Simulation summary

[r2SCAN + spin-orbit coupling] InGa3As4 (space group P-43m), holes (remark: The undoped crystal's own electrons and holes change the coefficient by 10 μV/K or more up to 10¹⁸ per cm³ at 600 K and up to 10¹⁹ at 900 K, and the second set's often at heavier doping and lower temperature too. Those values hang on the gap, and on giving electrons and holes the same relaxation time. r2SCAN usually makes a gap too narrow. HSE06 gives these bands a gap of 0.89 eV): Seebeck coefficient at 900 K (doping 1e+18 per cm³) = 120 μV/K, Seebeck coefficient at 900 K (doping 1e+19 per cm³) = 422 μV/K, Seebeck coefficient at 900 K (doping 1e+20 per cm³) = 248 μV/K, Seebeck coefficient at 900 K (doping 1e+21 per cm³) = 109 μV/K
[r2SCAN + spin-orbit coupling] Sb2O2(SO4) (space group P21212), holes: highest power factor over relaxation time (300 K) = 17 ×10¹⁰ W/(m K² s), highest power factor over relaxation time (600 K) = 30 ×10¹⁰ W/(m K² s), highest power factor over relaxation time (900 K) = 36 ×10¹⁰ W/(m K² s)